Q: What does r2SCAN+rVV10 give for a gain peak (mostly the O-H stretch of hydrogen-bonded OH bonded to La and Si) in the infrared difference spectrum (after less before, reacting groups only, field normal to the surface, 20 cm-1 line width) of the step La-O-H* + HfCl4 → La-O-HfCl3* + HCl (earlier: LaCp3 binds at O-H and loses Cp as CpH, then H2O replaces the grafted group's Cp with OH, releasing CpH (twice)) on α-cristobalite SiO2(101) with 4.9 single silanols per nm² (1.6 nm² cell) (remark: such values missed their lab check in r2SCAN+rVV10; other bonds also changed, which the equation doesn't show; the product may have lower forms)?
A: The ω_harm is 3111 cm^-1.